Simulation summary

Task: estimate the r2SCAN+rVV10 result for BaSr(CN₂)I₂ (space group Cm, no. 8).
Answer: hole mass (at 10° from [10−1]) 0.60 m_e, hole mass (at 25° from [101]) 2.1 m_e and hole mass (along b) 2.6 m_e

Task: estimate the r2SCAN+rVV10 result for CsGdZnSe₃ (space group Cmcm, no. 63).
Answer: hole mass (along a) 0.30 m_e, hole mass (along c) 3.0 m_e and hole mass (along b) 4.3 m_e

Task: estimate the r2SCAN+rVV10 result for GeNF (space group Cmc2₁, no. 36).
Answer: hole mass (along c) 0.77 m_e, hole mass (along b) 4.6 m_e and hole mass (along a) 6.3 m_e

Task: estimate the r2SCAN+rVV10 result for Tl₃PaU₃S₈ (space group R-3m, no. 166).
Answer: hole mass (in the ab plane) 0.57 m_e and hole mass (along c) 12 m_e